DFT results

## CsNaCeCl6 [P-31c]
r2SCAN+rVV10 shifted to the HSE06 gap results
static index of refraction (electronic only): 1.66
electronic dielectric constant: 2.77
index of refraction at 589 nm: 1.72
birefringence in the long-wavelength limit: 0.003
birefringence at a wavelength of 589 nm: 0.005
constringence: 14

## monoclinic Li₂Be₂O₃ [C2/c]
r2SCAN shifted to the HSE06 gap results
static index of refraction (electronic only): 1.64
electronic dielectric constant: 2.70
index of refraction at 589 nm: 1.66
birefringence in the long-wavelength limit: 0.016
birefringence at a wavelength of 589 nm: 0.017
constringence: 85

## monoclinic SrTcBr₆ [C2/m]
r2SCAN+rVV10 shifted to the HSE06 gap results
static index of refraction (electronic only): 2.14
electronic dielectric constant: 4.58
index of refraction at 589 nm: 2.33
birefringence in the long-wavelength limit: 0.023
birefringence at a wavelength of 589 nm: 0.062
direct absorption onset at α = 1 μm⁻¹: 2.66 eV

## GdScCCl2 [P3m1]
r2SCAN+rVV10 shifted to the HSE06 gap results
static index of refraction (electronic only): 2.63
electronic dielectric constant: 6.90
index of refraction at 589 nm: 2.88
birefringence in the long-wavelength limit: 0.345
birefringence at a wavelength of 589 nm: 0.293
direct absorption onset at α = 1 μm⁻¹: 1.56 eV

## monoclinic Rb₂RuF₈ [C2/m]
r2SCAN shifted to the HSE06 gap results
static index of refraction (electronic only): 1.52
electronic dielectric constant: 2.32
index of refraction at 589 nm: 1.55
birefringence in the long-wavelength limit: 0.119
birefringence at a wavelength of 589 nm: 0.143
constringence: 23

## monoclinic K₂ThCl₈ [C2/m]
r2SCAN+rVV10 shifted to the HSE06 gap results
static index of refraction (electronic only): 1.66
electronic dielectric constant: 2.76
index of refraction at 589 nm: 1.69
birefringence in the long-wavelength limit: 0.229
birefringence at a wavelength of 589 nm: 0.267
constringence: 28

## monoclinic K₃NdTb₂Te₆ [C2/m]
r2SCAN+rVV10 shifted to the HSE06 gap results
static index of refraction (electronic only): 2.50
electronic dielectric constant: 6.27
index of refraction at 589 nm: 2.82
birefringence in the long-wavelength limit: 0.181
birefringence at a wavelength of 589 nm: 0.333
direct absorption onset at α = 1 μm⁻¹: 2.76 eV

## MnGa2Br6Cl2 [C2/m]
r2SCAN+U+rVV10 shifted to the HSE06 gap results
static index of refraction (electronic only): 1.85
electronic dielectric constant: 3.42
index of refraction at 589 nm: 1.89
birefringence in the long-wavelength limit: 0.067
birefringence at a wavelength of 589 nm: 0.074
constringence: 30